Compound & Symmetry & Theory & Result \\
\hline
PbSr$_2$N & Cmcm, orthorhombic & DFT-r2SCAN & spin polarization of the current (negative for minority spin) 0.0 %; minimum plasma energy ħω_p over all directions 0.61 eV; highest plasma energy ħω_p calculated with r2SCAN 5.67 eV; ρλ 33.1 10⁻¹⁶ Ω m²; ρλ along the best axis 15.9 10⁻¹⁶ Ω m²; resistivity times electron mean free path along the axis where the product is largest 612.8 10⁻¹⁶ Ω m² \\
Cd2SnSiP4 & I-4 & G0W0 from r²SCAN (with r²SCAN's spin-orbit coupling added) & calculated direct bandgap E$_g$,dir (G0W0 with SOC) 2.03 eV; smallest vertical gap minus band gap by single-shot GW including spin-orbit effects 0.00 eV \\